Computed values

formula & case & theory & remark & result \\
\hline
amorphous Ga-Zn mixed oxide with a molar Ga-to-Zn ratio of 5:1 & Ga atom (bonded to 5 O; to 4 O without the defect; 3.50 Å from the defect) at an O vacancy holding one H (charge -1; as H on metal; the missing O was bonded to 2 Ga and 1 Zn; nearest metals Ga at 1.4 Å, Ga at 1.8 Å, Zn at 2.8 Å, Ga at 3.2 Å and Ga at 3.3 Å) & LAK on r2SCAN geometries & such values missed their lab check; a learned potential made the glass; metals trap two of the electrons & ⁷¹Ga QCC (C_Q) 13.0 MHz \\
amorphous Ga-Zn oxide (Ga:Zn = 2:1) & Ga atom (neighbours O at 1.93, 1.97, 1.98, 2.02 and 2.19 Å; H at 1.67 Å; nearest metal Ga at 2.81 Å; 1.67 Å from the defect) at interstitial H (charge -1; as H on metal; nearest metals Ga at 1.7 Å, Zn at 1.8 Å, Ga at 2.2 Å, Zn at 3.0 Å and Ga at 3.1 Å) & LAK on r2SCAN geometries & such values missed their lab check; a learned potential made the glass; usually not the lowest form at this charge & ⁷¹Ga QCC (C_Q) 14.3 MHz; EFG tensor asymmetry 0.42 \\
amorphous In-Ga mixed oxide with a molar In-to-Ga ratio of 1:5 & Ga atom (neighbours O at 1.81, 1.84 and 1.87 Å; H at 1.57 Å; nearest metal Ga at 2.94 Å; 1.57 Å from the defect) at interstitial H (charge -1; as H on metal; nearest metals Ga at 1.6 Å, Ga at 2.3 Å, Ga at 2.4 Å, Ga at 2.9 Å and In at 3.2 Å) & LAK on r2SCAN geometries & such values missed their lab check; a learned potential made the glass; usually not the lowest form at this charge & ⁷¹Ga QCC (C_Q) -15.5 MHz; EFG tensor asymmetry 0.34 \\